DFT results

According to PBEsol + Boltzmann transport, CsCl-type NiAl(110) with an ordered adlayer of one O atom per primitive surface cell (primitive surface cell) (remark: the same calculation in r2SCAN missed its lab check on pure metals; the layer's order was imposed; the layer has no moiré or disorder to scatter from) has a 1 - p (0 for a specular surface) of 0.810, a one surface's contribution to (ρ − ρ_0)d in a thick film, averaged over all current directions of 11.15 μΩ cm nm, a (ρ − ρ_bulk)·d per surface of a thick film, current parallel to [001] of 6.00 μΩ cm nm and a (ρ − ρ_bulk)·d per surface of a thick film, current parallel to [1-10] of 16.27 μΩ cm nm. At the LAK + Boltzmann transport level, bcc W(110) with an ordered adlayer of one H atom per primitive surface cell (primitive surface cell) (remark: the same calculation in r2SCAN missed its lab check; the layer's order was imposed; the layer has no moiré or disorder to scatter from) shows a 1 - p (0 for a specular surface) of 0.034, a one surface's contribution to (ρ − ρ_0)d in a thick film, averaged over all current directions of 0.56 μΩ cm nm, a (ρ − ρ_bulk)·d per surface of a thick film, current parallel to [001] of 0.41 μΩ cm nm and a (ρ − ρ_bulk)·d per surface of a thick film, current parallel to [1-10] of 0.71 μΩ cm nm. At the LAK + Boltzmann transport level, fcc Ir(100) with one surface Ir vacancy per cell (118 Å² surface cell) (remark: the same calculation in r2SCAN missed its lab check) shows a 1 - p (0 for a specular surface) of 0.529, a slope of film resistivity versus inverse thickness per surface, thick-film limit of 3.97 μΩ cm nm, a non-specular (diffuse) scattering cross section per defect of 31.1 Å² and an increase in ρt over the clean surface, normalized to 1 defect per nm² of 2.34 μΩ cm nm. At the PBEsol + Boltzmann transport level, fcc Al(100) with a single O adatom per supercell (128 Å² surface cell) (remark: the same calculation in r2SCAN missed its lab check) shows a 1 - p (0 for a specular surface) of 0.279, a slope of film resistivity versus inverse thickness per surface, thick-film limit of 2.96 μΩ cm nm, a non-specular (diffuse) scattering cross section per defect of 26.7 Å² and an increase in ρt over the clean surface, normalized to 1 defect per nm² of 2.83 μΩ cm nm.